{"formula": "Ag₂Cu₃", "sg": "P4/nmm", "case": "(101) surface plane, 11.3-Å-thick slab", "xc": "HSE06", "remark": "doubtful: it includes the strain energy of another functional's geometry", "γ_surf [J m-2]": 1.09}
{"formula": "BaFeSi₃", "sg": "I4mm", "case": "(100) surface plane, 8.5-Å-thick slab", "xc": "PBEsol", "γ_surf [J m-2]": 0.94}
{"formula": "Ti₃VC₃", "sg": "Cmcm", "case": "(001) surface plane, 6.5-Å-thick slab", "xc": "PBEsol", "γ_surf [J m-2]": 1.95}
{"formula": "GeSiCSn", "sg": "Pmm2", "case": "(010) surface plane, 16.9-Å-thick slab", "xc": "HSE06", "remark": "doubtful: it includes the strain energy of another functional's geometry", "γ_surf [J m-2]": 1.20}
{"formula": "hR6-calcium disilicide", "case": "(112̄0) surface plane, 5.8-Å-thick slab", "xc": "MACE-MPA-0 (machine-learned potential)", "γ_surf [J m-2]": 0.80}
{"formula": "CaIn₂SnBi₂", "sg": "Pmc2₁", "case": "(110) surface plane, 12.7-Å-thick slab", "xc": "PBEsol", "γ_surf [J m-2]": 0.50}
{"formula": "NbW", "sg": "Amm2", "case": "(110) surface, 7.8 Å film", "xc": "HSE06", "remark": "doubtful: it includes the strain energy of another functional's geometry", "γ_surf [J m-2]": 3.30}
{"formula": "InCu3O2", "sg": "Cmce", "case": "(010) surface, 11.0 Å film", "xc": "HSE06", "remark": "doubtful: it includes the strain energy of another functional's geometry", "γ_surf [J m-2]": 0.11}
{"formula": "Ta₆Cr₅Mn", "sg": "Immm", "case": "(001) surface plane, 19.4-Å-thick slab", "xc": "rMS-RPBEl", "remark": "doubtful: it includes the strain energy of another functional's geometry", "γ_surf [J m-2]": 3.01}
{"formula": "Ti₂As", "sg": "I4/mmm", "case": "(001) surface plane, 7.0-Å-thick slab", "xc": "r²SCAN", "γ_surf [J m-2]": 1.65}
{"formula": "ZrCoGe", "sg": "Pnma", "case": "(010) surface, 7.8 Å film", "xc": "WC", "remark": "doubtful: it includes the strain energy of another functional's geometry", "γ_surf [J m-2]": 2.45}
{"formula": "ScCuGe", "sg": "P6̄2m", "case": "(101̄0) surface plane, 5.6-Å-thick slab", "xc": "r²SCAN", "γ_surf [J m-2]": 1.83}
{"formula": "ZrGa2Al3", "sg": "C2/c", "case": "(001) surface, 15.6 Å film", "xc": "TM", "remark": "doubtful: it includes the strain energy of another functional's geometry", "γ_surf [J m-2]": 1.15}
{"formula": "anticotunnite magnesium silicide", "case": "(010) surface plane, 8.3-Å-thick slab", "xc": "PBEsol", "γ_surf [J m-2]": 0.93}
{"formula": "Tl3ClBr2", "sg": "Immm", "case": "(100) surface, 11.5 Å film", "xc": "r²SCAN", "γ_surf [J m-2]": 0.19}
{"formula": "Mg₆CuZn", "sg": "I4/mmm", "case": "(100) surface plane, 11.0-Å-thick slab", "xc": "r²SCAN", "γ_surf [J m-2]": 0.84}
{"formula": "Ba₂MgSeO₆", "sg": "Fm3̄m", "case": "(110) surface plane, 8.4-Å-thick slab", "xc": "SevenNet-l3i5 (machine-learned potential)", "γ_surf [J m-2]": 0.97}
{"formula": "Hf2TiSiC4", "sg": "P3m1", "case": "(11-20) surface, 5.1 Å film", "xc": "PBEsol", "γ_surf [J m-2]": 1.87}
{"formula": "Sc3Pt2", "sg": "P-3m1", "case": "(10-10) surface, 11.8 Å film", "xc": "PBEsol", "γ_surf [J m-2]": 1.83}
{"formula": "PdAgZn₂", "sg": "P4/mmm", "case": "(110) surface plane, 4.0-Å-thick slab", "xc": "PET-MAD-S 1.6 (machine-learned potential)", "γ_surf [J m-2]": 1.14}
{"formula": "Al", "sg": "R-3m", "case": "(10-11) surface, 12.2 Å film", "lab value": "Al (Fm-3m): mean surface energy = 1.14 J/m² (in ultra high vacuum or helium)", "xc": "r²SCAN", "γ_surf [J m-2]": 0.89}
{"formula": "Pb₂SSe", "sg": "P4/nmm", "case": "(100) surface plane, 13.0-Å-thick slab", "xc": "PBEsol", "γ_surf [J m-2]": 0.37}
{"formula": "Sr₂Bi₂O₂Te₃", "sg": "C2/m", "case": "(010) surface plane, 4.2-Å-thick slab", "xc": "PBEsol", "γ_surf [J m-2]": 0.40}
{"formula": "Mn5Ga6", "sg": "Immm", "case": "(001) surface, 5.9 Å film", "xc": "PBEsol", "γ_surf [J m-2]": 1.60}
{"formula": "Hg3S2Se", "sg": "Cmc21", "case": "(010) surface, 10.9 Å film", "xc": "r²SCAN+D4", "γ_surf [J m-2]": 0.27}
{"formula": "ZrCoSi", "sg": "P21/m", "case": "(010) surface, 7.5 Å film", "xc": "MACE-MPA-0 (machine-learned potential)", "γ_surf [J m-2]": 2.32}
{"formula": "orthorhombic lanthanum yttrium oxide", "sg": "Pnma", "case": "(001) surface plane, 11.7-Å-thick slab", "xc": "SevenNet-0+D3(BJ) (machine-learned potential)", "γ_surf [J m-2]": 1.28}
{"formula": "ZnGaBi", "sg": "F-43m", "case": "(110) surface, 9.3 Å film", "xc": "rev-vdW-DF2", "remark": "doubtful: it includes the strain energy of another functional's geometry", "γ_surf [J m-2]": 0.44}
{"formula": "BaCaAu₂", "sg": "P4/mmm", "case": "(110) surface plane, 8.0-Å-thick slab", "xc": "HSE06", "remark": "doubtful: it includes the strain energy of another functional's geometry", "γ_surf [J m-2]": 0.49}
{"formula": "Fe4Co3", "sg": "I4/mmm", "case": "(001) surface, 9.8 Å film", "xc": "optPBE-vdW", "remark": "doubtful: it includes the strain energy of another functional's geometry", "γ_surf [J m-2]": 2.67}
{"formula": "Zr₃ZnO", "sg": "Cmcm", "case": "(110) surface plane, 9.7-Å-thick slab", "xc": "PBEsol", "γ_surf [J m-2]": 2.00}
{"formula": "TaRhCuGa", "sg": "F-43m", "case": "(110) surface, 8.6 Å film", "xc": "r²SCAN", "γ_surf [J m-2]": 1.97}